## WCo3Al2 [P4/mmm], (110) face, 3.9 Å film
optPBE-vdW results
remark: doubtful
workfunction: 4.8 eV